With HSEsol, we obtain for a two-dimensional structure of Hf2S8SnTi (+1.5% in-plane uniaxial strain perpendicular to the shortest lattice vector) an E_vac − E_CBM of 5.56 eV. Calculations on a sheet of WSSe (-1.2% biaxial strain in its plane) with HSE06@PBE (remark: doubtful) yield an E_vac − E_CBM of 3.66 eV. Calculations on a two-dimensional structure of Hf3S5Te with HSE06@PBE (remark: doubtful) yield an E_vac − E_CBM of 4.56 eV. Calculations on a two-dimensional structure of Br4CdPb (under an in-plane biaxial strain of -0.5%) with PBEsol yield an E_vac − E_CBM of 3.72 eV. With PBE, we obtain for a two-dimensional structure of Sb2Te3 (uniaxial strain of +1.6% parallel to the shortest primitive vector, no Poisson relaxation) an E_vac − E_CBM of 4.48 eV. Calculations on a two-dimensional structure of ordered W0.5Mo0.5S2 (+1% in-plane uniaxial strain perpendicular to the shortest lattice vector) with vdW-DF yield an E_vac − E_CBM of 4.42 eV. With HSE06, we obtain for a sheet of MnI2 (remark: not the ground state) an E_vac − E_CBM of 3.17 eV. Calculations on a sheet of WSeTe (+4.8% biaxial strain in its plane) with LDA (remark: doubtful) yield an E_vac − E_CBM of 4.69 eV. With rev-vdW-DF2, we obtain for a two-dimensional structure of ordered SnS0.5Se0.5 (remark: doubtful) an E_vac − E_CBM of 3.43 eV. Calculations on a two-dimensional structure of GeSe with HSE06@PBE yield an E_vac − E_CBM of 3.14 eV. Calculations on a sheet of Ga2SeS with HSE06@PBE (remark: doubtful) yield an E_vac − E_CBM of 3.50 eV. With HSE06@PBE, we obtain for a two-dimensional structure of F2HfP2Zr (remark: doubtful) an E_vac − E_CBM of 4.57 eV. Calculations on a sheet of PbO with PBE yield an E_vac − E_CBM of 1.96 eV. Calculations on a sheet of TiSSe (on the lattice of ZrSSe) with HSE06 yield an E_vac − E_CBM of 5.29 eV. With rev-vdW-DF2, we obtain for a two-dimensional structure of ordered PbS0.5Se0.5 (cell parameters taken from Sn2SSe) (remark: doubtful: the k-points may have missed a band edge, or a crossing of bands) an E_vac − E_CBM of 3.83 eV. With PBE+D3, we obtain for a two-dimensional structure of ordered InSe0.5S0.5 (uniaxially strained by +4.8% along a shortest lattice vector) (remark: doubtful) an E_vac − E_CBM of 4.81 eV.